At the GGA-PBEsol level, TlZnAs₃O₆ (No. 146) shows a bulk modulus K of 24 GPa. At the r²SCAN level, ZnZr₄Sc (No. 65) (lattice parameters set to ScZr₄Mg values) shows a lowest optical phonon frequency at Γ (imaginary shown as negative) of 62.35 1/cm. According to GGA-PBEsol, IrNaF₆ (No. 148) (remark: doubtful: it relaxed to a cell whose proportions differ from the given one's by over 8%) has a D(E) averaged from about 0.2 eV below to about 0.2 eV above EF of 0.959 states/eV per atom, a spin polarisation in the vicinity of the Fermi level of -100 %, a modulus of rigidity (Hill average) of 5.44 GPa, a polycrystalline Young's modulus (Hill) of 11.64 GPa, an elastic tensor component C11 of 10.43 GPa and an elastic tensor component C12 of -3.22 GPa. At the DD-r2SCANH level, IrCuK₂H₆ (No. 164) shows a calculated electronic band gap of 4.52 eV. At the HSE level, ZnCuIrLa (No. 160) shows a calculated electronic band gap of 0.00 eV. According to GGA-PBEsol, ordered GaP₀.₈Sb₀.₂ (No. 44) has a polycrystalline longitudinal elastic wave velocity vl of 5.520 km/s, a S-wave velocity of the polycrystalline material of 3.223 km/s and a θD from the mean sound velocity of 382.5 K. According to HSE, Ca₄AsSbO (No. 107) (ε_biax = +0.8% in the (100) plane) has a calculated electronic band gap of 1.80 eV. At the DFT-LDA level, CaN₆ (No. 70) (remark: doubtful: it includes the strain energy of another functional's geometry) shows a ΔEf of -0.45 eV atom⁻¹. Measurements on CaN6 (Fddd) find a formation enthalpy of 3.5 kcal/mol (298 K). According to GGA-PBEsol, Zr₄Si₂CN (No. 164) has a D(E) averaged from about 0.2 eV below to about 0.2 eV above EF of 0.358 states/eV per atom. At the PET-OMat-S (machine-learned potential) level, La2GaFeO6 (R-3) (remark: not the ground state) shows an elastic tensor component C44 of 69.78 GPa, a Poisson's ratio from the Hill-averaged bulk and shear moduli of 0.301, a polycrystalline longitudinal elastic wave velocity vl of 6.121 km/s, a S-wave velocity of the polycrystalline material of 3.264 km/s and a θD from the mean sound velocity of 469.7 K. At the EAM (force field) level, Ni₅Ta (No. 189) (-3% [0001] uniaxial strain) shows a mean atomic volume of 11.5 Å^3/atom. According to DD-r2SCANH, ZnMgK₂STe₂ (No. 8) (lattice parameters set to K₂ZnCdSTe₂ values) has a calculated minimum direct band gap of 3.736 eV. According to PET-OMAD-S (machine-learned potential), In₂ZnPt (No. 194) (remark: doubtful: the cell is unstable against strain in DFT) has a modulus of rigidity (Hill average) of 7.67 GPa, a polycrystalline Young's modulus (Hill) of 22.45 GPa, an elastic tensor component C11 of 126.4 GPa, an elastic tensor component C12 of 121.3 GPa, an elastic tensor component C13 of 63.13 GPa and an elastic tensor component C33 of 149.7 GPa. At the HSE06+D3(BJ) level, PtSnS₃Se (No. 8) shows a ΔEf of -0.53 eV atom⁻¹. According to GGA-PBEsol, Ga₃ZnTa₂ (No. 166) has a mean atomic volume of 14.8 Å^3/atom. At the HSE level, ordered KTa₀.₅Nb₀.₅O₃ (No. 8) (remark: doubtful: it includes the strain energy of another functional's geometry) shows a ΔEf of -2.71 eV atom⁻¹.